DFT results

PaNBr (R-3m) by r2SCAN+rVV10 -> energy above the convex hull 0.0 meV atom⁻¹, cohesive energy 6.36 eV/atom, D_calc 8.21 g/cc, SOC-corrected formation energy -1.996 eV/atom
Zr2InN (P63/mmc), dilute Ga solute by DFT-r2SCAN (remark: it replaces In; with a chemical potential of -0.57 eV for the replaced atom) -> solution energy relative to the elemental solute -0.58 eV
Bi2Ge2S5 (P-3m1), (0001) surface, ending in S over Bi, from the bulk band edges by r2SCAN+rVV10 -> valence band maximum below the vacuum level 5.74 eV
Sb2(SO4)3 (P21/c, monoclinic), O_{i} by r2SCAN with HSE06 band edges -> zero-phonon line (ZPL) for electron capture at q = -1 3.69 eV, Franck–Condon relaxation energy on electron trapping by the -1 charge state 1.90 eV, mean phonon energy ħω for electron capture at q = -1 61 meV, lower bound to the Huang-Rhys S factor for electron capture at a centre in charge state -1 31.3, classical barrier for nonradiative electron capture in the -1 charge state 0.42 eV, peak emission energy Eem for electron capture at charge -1 (if radiative) 1.79 eV